First-principles data

HfO2 on Si(110) with an interfacial SiO2 layer, Hf atom (bonded to 6 O at 1.97 to 2.26 Å; bonded to the added O; 0.3 Å into the amorphous SiO2 from the SiO2/HfO2 interface nearest the channel's lower face) at interstitial O (charge -2; 0.8 Å into the amorphous HfO2 from the SiO2/HfO2 interface nearest the channel's lower face) in a stack
functional: HSE06 ΔSCF
remark: atoms' shifts narrowly missed their lab check; one small model of the interface; includes a wider rearrangement of the stack; without the defect, a final state kept from drawing electrons into an empty level; a final state kept from drawing electrons into an empty level; the frozen core made Hf's shifts 21% too large in test molecules
core-level Hf 4f binding-energy shift (relative to the same atom without the defect): -0.78 eV

baddeleyite-type HfO2, interstitial Ir atom (Ir_{i}), charge -1, atom: Hf with 7 O at 2.05 to 2.37 Å and 1 Ir at 2.63 Å, 2.6 Å from the defect
functional: PBEsol ΔSCF on r2SCAN geometries
remark: such values missed their lab check, which had only other elements; the frozen core may make Hf's shifts 10 to 20% too large; less sure, as charge may have moved towards the hole
core-level Hf 4f binding-energy shift (relative to the perfect crystal): -0.70 eV